Computed values

With r²SCAN, we obtain for hexagonal B₄W (#194) a crystal cohesive energy of 6.79 eV/atom.

Calculations on CsBi4Te6 (C2/m) with r²SCAN yield a crystal cohesive energy of 2.56 eV/atom.